Calculated properties

Compound  Space group  Method  Arithmetic mean of the Voigt and Reuss shear moduli [GPa]  Modulus of elasticity (Hill average) [GPa]  Polycrystalline Poisson's ratio ν (Hill average)  Longitudinal sound speed in the polycrystalline material [km s⁻¹]  Transverse wave speed c_T in a polycrystalline solid [km s⁻¹]  Debye temperature from elastic wave velocities [K]
Cs2BaZn2S4  C2/m, #12  SevenNet-0+D3(BJ) (machine-learned potential)  12.78  32.64  0.277  3.140  1.744  188.1